First-principles data

Q: What does HSE06 (relaxed in HSE06) give for a V_O filled by two H in amorphous In-Ga-O, In:Ga = 1:2 (sample of 7 electron-trapping sites, Fermi energy at the conduction band edge) (remark: a learned potential made the glass; not checked against measurements)?
A: The proportion of sites with equilibrium charge state +2 is 86 % and the proportion of sites with equilibrium charge state 0 is 14 %.

Q: What does DFT-HSE06 give for an interstitial hydrogen atom next to chlorine replacing oxygen (H_i–Cl_O) in corundum (Al2O3) (most stable geometry for each charge state) (remark: not checked against measurements)?
A: The ΔEf (q = 0) at a hydrostatic volume change ΔV/V0 = -1.5% is 396 meV, the ΔEf (q = 0) at a hydrostatic volume change ΔV/V0 = +1.5% is -391 meV, the change in defect formation energy at -2% biaxial strain in the (001) plane for charge state 0 is 1034 meV, the change in defect formation energy at +2% biaxial strain in the (001) plane for charge state 0 is -1000 meV, the change in defect formation energy at -1% strain under uniaxial stress along [100] for charge state 0, most favorable orientation is 158 meV and the change in defect formation energy at +1% strain under uniaxial stress along [100] for charge state 0, most favorable orientation is -195 meV.

Q: What does HSE06 on r2SCAN geometries give for an In atom (bonded to 6 O at 2.09 to 2.45 Å) in amorphous 2:1:1 indium-gallium-zinc oxide (pristine, quenched model 5) (remark: such values missed their lab check, which had only other elements; a learned potential made the glass)?
A: The C_Q (e²qQ/h) of ¹¹⁵In is -196 MHz.

Task: estimate the scalar-relativistic Hartree-Fock result for a neutral Mg atom interacting with a neutral Cu atom in vacuum (lowest electronic state found, relative to the separated-atom limit) (remark: not checked against measurements).
Answer: interaction potential at an internuclear distance of 1 Å 54.84 eV, interaction potential at an internuclear distance of 1.1 Å 34.75 eV, interaction potential at an internuclear distance of 1.2 Å 22.65 eV, interaction potential at an internuclear distance of 1.3 Å 15.22 eV, interaction potential at an internuclear distance of 1.4 Å 10.49 eV and interaction potential at an internuclear distance of 1.5 Å 7.355 eV

Q: What does r2SCAN+rVV10//rev-vdW-DF2 give for the reaction Al(CH3CH(CH2)CH3)* + H* → Al* + CH3CH(CH3)CH3* on Al-terminated θ-CuAl2(001) (remark: this method puts whole depositions too far uphill)?
A: The ΔE_rxn (species adsorbed separately) is -0.44 eV.

Task: estimate the ωB97M-V//ωB97X-D3(BJ) result for the gas-phase dissociation IrCp(CO)(PF3)⁻ → IrCp(PF3)⁻ + CO (remark: not checked against measurements).
Answer: fragmentation energy at 0 K 1.48 eV

Q: What does DFT-PBEsol give for polar orthorhombic (Pca21) HfO2 with Ce on 6.25% of the cation sites ((111) film at +1% biaxial strain, one quasi-random Hf30Ce2O64 cell, uniform polarization reversal with the polar and spacer layers swapping roles) (remark: not checked against measurements; another path to the same state is lower)?
A: The activation barrier for ferroelectric switching is 72.8 meV per formula unit.

Task: estimate the DFT-r2SCAN result for a Zn atom (bonded to 4 O; 3.41 Å from the defect) at an O vacancy holding one H (charge -1; as H on metal; the missing O was bonded to 2 In and 1 Zn; nearest metals Zn at 1.8 Å, In at 2.1 Å, In at 2.3 Å, In at 3.3 Å and In at 3.4 Å) in amorphous 2:1:3 indium-gallium-zinc oxide (remark: such values missed their lab check; a learned potential made the glass; metals trap two of the electrons, and in HSE06 such forms are almost never as stable as charge +1; includes a lasting rearrangement of the glass).
Answer: nuclear quadrupole coupling constant C_Q of ⁶⁷Zn 20.8 MHz and asymmetry ηQ of the quadrupole coupling tensor 0.70

Task: estimate the transition-state theory on RPBE with r2SCAN+rVV10's prefactor result for a single In atom adsorbed on Ru(0001) (remark: the same calculation in r2SCAN+rVV10 missed its lab check on barriers; only a scale, as the barrier is under 3 kT).
Answer: jump rate per path along the easiest diffusion direction at 25 °C 1.9e+11 s⁻¹, jump rate per path along the easiest diffusion direction at 100 °C 2.8e+11 s⁻¹, jump rate per path along the easiest diffusion direction at 250 °C 4.3e+11 s⁻¹ and jump rate per path along the easiest diffusion direction at 400 °C 5.5e+11 s⁻¹

Task: estimate the transition-state theory on rev-vdW-DF2//r2SCAN+rVV10 result for the reaction Hf(NMe2)4 → C8H23HfN4* + H* (by C-H scission; Hf(NMe2)4 = tetrakis(dimethylamido)hafnium) at a full inhibitor layer of thiophene (bound by thiophene → C4H4S*; 2.7 per nm²), less one molecule per cell, on bare W(110) surface (supercell area 1.48 nm², p_gas = 10 Pa) (remark: not checked against measurements; assumes that the H is carried off; with estimated vibrations).
Answer: log10 of the site-normalised net rate (s⁻¹) at 150 °C, parallel reactions not considered -2.0, log10 of the site-normalised net rate (s⁻¹) at 250 °C, parallel reactions not considered -2.9 and log10 of the site-normalised net rate (s⁻¹) at 350 °C, parallel reactions not considered -3.5

Task: estimate the r2SCAN with semicore states result for an O atom (bonded to 1 In and 2 Zn at 1.87 to 2.07 Å) in low-density amorphous structure of InGaZnO4 at 5.53 grams per cubic centimetre (pristine, quenched model 8) (remark: such values missed their lab check; a learned potential made the glass).
Answer: nuclear quadrupole coupling constant C_Q of ¹⁷O 3.36 MHz

Q: What does r2SCAN with HSE06 band edges give for an interstitial carbon atom (C_i) in alpha-Ga2O3 (R-3c, No. 167) (best-case growth conditions for incorporation, μ_C = 0 eV with the elemental standard state as zero) (remark: a lower state may be missing; not checked against measurements)?
A: The charge-state +2 formation energy (EF at the VB maximum) is -1.30 eV, the charge-state 0 formation energy (EF at the VB maximum) is 6.77 eV, the charge-state -1 formation energy (EF at the VB maximum) is 10.79 eV and the charge-state -2 formation energy (EF at the VB maximum) is 15.39 eV.

Task: estimate the rev-vdW-DF2 result for the reaction SiCH2CHCH2* → CH2CHCH2* + Si* on Si-terminated MnP-type RhSi(011) (axes b < a < c) (remark: not checked against measurements).
Answer: ΔE_rxn (species adsorbed separately) -0.01 eV

Q: What does r2SCAN-D4//ωB97X-D3(BJ) give for the gas-phase abstraction pathway from SiH(CH3)3 + O to Si(CH3)3 + OH?
A: The reaction enthalpy ΔHr (298 K) is -57.8 kJ mol⁻¹.

Task: estimate the r2SCAN+rVV10 result for Ca and Zr co-doped wurtzite AlN (4.17% and 4.17% of cation sites, respectively) (0 GPa, one Al44Ca2Zr2N48 quasirandom supercell, lowest of the unconstrained ferroelectric switching paths found, 48 formula units) (remark: not checked against measurements).
Answer: activation barrier for ferroelectric switching 81.3 meV per formula unit

Q: What does r2SCAN+rVV10 give for the surface formed by adsorbing HCl on bare InP(110) at an areal density of 0.7 nm⁻² (1.47 nm² surface cell)?
A: The mean Bader charge before modification of surface P bonded to 1 H of the added atoms is -0.82 e, the final-state mean Bader charge of surface phosphorus bonded to 1 added H is -0.15 e, the mean d(P–In) of intact back bonds, pre-modification, surface P receiving 1 added H is 2.528 Å and the ⟨d(P–In)⟩ of the intact back bonds after modification for surface P bonded to 1 of the added H atoms is 2.580 Å.